DFT results

Crystal  Space group  Case  experimental value  Theory  Remark  Result
InGa3Se4  P21/m  sheet, 1 layer  -  r2SCAN+D3(BJ)  doubtful  ionization energy 6.04 eV
Mg2Zn2SnGe3O12  R3  -  -  MACE-MPA-0 (machine-learned potential)  -  elastic Debye temperature 529.6 K
Hf2CN  Pmmn  (010) surface plane, 9.1 Å thin film  -  PBEsol  -  work function 2.90 eV
delta-AuSn  P63/mmc  -  a = 4.31, c = 5.5 Å (NiAs type, composition may deviate from nominal)  PBE  -  lattice constant a 4.410 Å; lattice constant c 5.644 Å
ZrTiTe2Se2  -  atomically thin sheet  -  PBEsol  -  lattice constant a 3.619 Å; lattice constant b 6.445 Å; mean distance to the nearest neighbour 2.648 Å; height between the outermost atoms 3.765 Å; mean distance from Se to its 3 nearest neighbours 2.587 Å; mean distance from Te to its 3 nearest neighbours 2.836 Å
rock salt SrTe  Fm-3m  (110) surface plane, 11.9 Å thin film  -  RPBE  doubtful: it includes the strain energy of another functional's geometry  surface energy 0.50 J/m²
C40 WSi2  -  -  a = 4.614, c = 6.414 Å (hexagonal)  r2SCAN  -  lattice constant a 4.579 Å; lattice constant c 6.611 Å
cubic BaZrO3  Pm-3m  -  band gap = 5.3 eV (cubic perovskite)  PBE0@PBE  -  calculated band gap 5.69 eV
W3Ge2Si4  C2/m  -  -  MACE-MPA-0 (machine-learned potential)  -  formation energy -0.21 eV per atom
Mg2TiGeO6  R3  -  -  PBEsol  -  lattice constant a 5.016 Å; lattice constant c 13.77 Å
KAlMo2O8  P-3m1  -  -  SevenNet-0 (machine-learned potential)  -  volume 16.9 Å³ per atom
In2GaAlP4  Cm  (010) surface plane, 4.0 Å thin film  -  r2SCAN  -  calculated smallest direct gap 2.468 eV
SnHfPtSe6  -  atomically thin sheet  -  PBE  -  formation energy -0.67 eV per atom
MgZnSe2  P3m1  (11-20) surface, 8.3 Å film  -  PBE+D3  -  calculated smallest direct gap 2.358 eV
YVAs4  Pmn21  -  -  PET-OMat-S (machine-learned potential)  -  bulk modulus 88 GPa
ZrTiSi4  F222  (110) surface, 4.2 Å film  -  PBEsol  -  mean distance to the nearest neighbour 2.460 Å; distance between the film's outermost nuclei 2.994 Å; shortest distance between two atoms 2.385 Å
TaPtS4  -  sheet  -  PBEsol  doubtful  density of states within about 0.4 eV of the Fermi level 0.454 states/eV per atom
HfTiO4  C2/m  (100) surface plane, 18.3 Å thin film  -  PBE  -  electron affinity 3.47 eV
SnSb2Te4  R-3m  sheet, 1 layer  -  LAK  -  ionization energy 4.78 eV
ZnAsS  Pnma  (010) surface, 3.7 Å film  -  PBEsol  -  calculated band gap 1.09 eV
SnCSi6  R3m  (11-20) surface plane, 3.7 Å thin film  -  PBEsol  -  mean distance to the nearest neighbour 2.122 Å; distance between the film's outermost nuclei 2.746 Å; shortest distance between two atoms 1.839 Å
InGaTe2  -  neutral In-on-Te antisite (next to 3 Ga) in a sheet, 36-atom cell  -  PBEsol  -  height between the outermost atoms 5.360 Å; mean outward shift of the defect site's first shell of neighbours 0.141 Å; largest shift of a host atom 0.192 Å
Hg2SSe  P3m1  (11-20) surface plane, 8.5 Å thin film  -  RPBE  -  electron affinity 4.47 eV
InAl2P3  Pmm2  neutral P vacancy (site 4 of 4), 24-atom cell, from the pure elements  -  PBEsol+D3(BJ)  doubtful: it includes the strain energy of another functional's geometry  formation energy 4.39 eV
HfNbC2  P-6m2  (11-20) surface plane, 4.8 Å thin film  -  PBE  -  surface energy 3.26 J/m²
TiReSi  P-62m  Vac_Ti×, pure-element reservoirs, 27-atom supercell  -  r2SCAN+D3(BJ)-ATM  -  formation energy 4.96 eV
GeSiO4  Cmmm  (010) surface plane, 12.3 Å thin film  -  PBE0@PBE  -  ionization energy 9.54 eV
LuScSi2O7  C2  N_O (site 3 of 4), on 1 of 21 sublattice sites  -  HSE06  -  calculated widest gap near the Fermi level 3.338 eV; calculated gap between filled and empty levels 2.790 eV; net spin moment of the cell 1 μB; largest spin moment on one atom 0.523 μB
Pb3Sn3S5Se  Cm  -  -  PBEsol  -  formation energy -0.51 eV per atom
PdAuSn8  C222  -  -  PBE  -  formation energy -0.15 eV per atom
MnP-type PdGe  -  (001) surface plane, 12.7 Å thin film  -  PBE  -  mean distance to the nearest neighbour 2.521 Å; distance between the film's outermost nuclei 11.57 Å; shortest distance between two atoms 2.497 Å
WSiC2  R3m  (11-20) surface plane, 6.2 Å thin film  -  WC  -  electron affinity 4.55 eV